Simulation summary

Task: estimate the r2SCAN+rVV10 result for K2OsTaO6 in R-3m.
Answer: maximum local magnetic moment 0.98 μ_B, volume magnetization μ_0M 0.00 T and FM stabilisation energy against the most favourable competing order -222 meV per magnetic atom

Q: What does r²SCAN give for Rh2FeSb in I4/mmm?
A: The maximum local magnetic moment is 3.21 μ_B, the volume magnetization μ_0M is 0.70 T, the Fermi-level spin polarization magnitude is 36 % and the FM stabilisation energy against the most favourable competing order is 41 meV per magnetic atom.
Experimentally, Rh2FeSb (phase not stated) has a saturation moment per atom of 0.7 μB (77 K, in 7 kOe).